Crystal  Space group  Functional  Remark  net magnetic moment μ [μB/atom]
La2PdS5  P21/c  r²SCAN+rVV10  -  0.00
PdCrSe3  P-1  r²SCAN+rVV10  the magnetic order is undecided  0.00